Calculated properties

Y₂WO₆ in P4̄2₁m, #113 / r2SCAN / ΔEf: -3.29 eV per atom; vs experiment: Y2WO6 (P2/c): formation enthalpy -2929 kJ/mol
Ni₃GaAl₂ in P3̄m1, #164 / r2SCAN / ΔEf: -0.57 eV per atom
LaRhGe in P4/nmm, #129 / r²SCAN+rVV10 / ΔEf: -0.93 eV per atom
ZnRe₂O₈ in P3̄m1, #164 / r2SCAN / ΔEf: -1.75 eV per atom